## rhombohedral Ag₂Al₂Co(112̄0) surface (R3m), 7.0 Å thin film
DFT (r2SCAN) results
magnetic moment: 0.34 Bohr magnetons per atom

## tetragonal CuFeHf₂(110) surface (P4/mmm), 4.4 Å thin film
DFT (PBEsol) results
magnetic moment: 0.00 Bohr magnetons per atom

## monoclinic Al₃Mn₂Si₂ (Cm)
DFT (PBEsol) results
magnetic moment: 0.03 Bohr magnetons per atom

## cubic FeIrMn₂ (Fm3̄m)
DFT (r2SCAN) results
magnetic moment: 1.76 Bohr magnetons per atom